We ran HSE on Sc$_{3}$Rh$_{2}$In$_{3}$(10-10) surface [P-62m] (6.4 Å film) (remark: doubtful: it includes the strain energy of another functional's geometry) and found that its surface energy per unit area is 1.5 J/m2.
When Ga replacing Ni in NiSe$_{2}$O$_{5}$ [C2/c] (1 in 4) is calculated with BEEF-vdW (remark: doubtful: the moment doesn't fit the electron count, so bands are partly filled on this k-mesh), the total spin magnetic moment of the cell is 1.353 μ_B and the max. atomic spin moment m$_{s}$ is 1.501 μ_B.